DFT results

When lithium replacing ruthenium in L12 NbRu3 (1 in 24) is calculated with r2SCAN meta-GGA, the electronic density of states near the Fermi level (within about 0.4 eV) is 1.012 states/eV per atom.

When palladium replacing gold in intermetallic Mg4AuZn3 (#166) (1 in 4) is calculated with r2SCAN meta-GGA, the electronic density of states near the Fermi level (within about 0.4 eV) is 0.286 states/eV per atom.

We ran HISS on a neutral silicon vacancy in Ta2RuCoSi2 (tantalum ruthenium cobalt silicide) (#166) (24-atom cell) and found that its electronic density of states near the Fermi level (within about 0.4 eV) is 0.482 states/eV per atom.

We ran r²SCAN+rVV10 on intermetallic Ta4CuGa (#97) and found that its electronic density of states near the Fermi level (within about 0.4 eV) is 0.642 states/eV per atom.

We ran HSE06 hybrid DFT on a neutral calcium vacancy in intermetallic CaCoGa4 (#11) (24-atom cell) and found that its electronic density of states near the Fermi level (within about 0.4 eV) is 0.436 states/eV per atom.

We ran rev-vdW-DF2 on bismuth replacing arsenic (4-fold site) in La2Pd4As3Te (#115) (8.33% Bi) and found that its electronic density of states near the Fermi level (within about 0.4 eV) is 0.445 states/eV per atom.

When V substituting for Zr (next to 4 Hf, 4 Zn and 4 Zr) in HfZr4Zn3 (P4/mmm) (1 in 16) is calculated with DFT (PBEsol), the electronic density of states near the Fermi level (within about 0.4 eV) is 0.846 states/eV per atom and the spin polarisation near the Fermi level is 0.37 %.

When platinum replacing nickel in NiCo2O4 (nickel cobalt oxide) (#141) (1 in 4) is calculated with BEEF-vdW, the electronic density of states near the Fermi level (within about 0.4 eV) is 0.568 states/eV per atom, the spin polarisation near the Fermi level is -46.43 %, the total spin magnetic moment of the cell is 7.915 μB and the maximum spin magnetic moment on a single atom is 1.342 μB.

We ran r2SCAN meta-GGA on a neutral Al-on-Mo antisite in MoCuAl2 (Cmmm) (32-atom cell) and found that its electronic density of states near the Fermi level (within about 0.4 eV) is 0.364 states/eV per atom.

We ran r²SCAN+D3(BJ)-ATM on a neutral Au-on-Bi antisite in AuBiAs (P213) (24-atom cell) and found that its electronic density of states near the Fermi level (within about 0.4 eV) is 0.436 states/eV per atom.

We ran DFT (PBEsol) on CdWSe4 (cadmium tungsten selenide) (#30) and found that its electronic density of states near the Fermi level (within about 0.4 eV) is 0.419 states/eV per atom.

When Y2AuCuSi2 (yttrium gold copper silicide) (#187) is calculated with r²SCAN+rVV10, the electronic density of states near the Fermi level (within about 0.4 eV) is 0.420 states/eV per atom.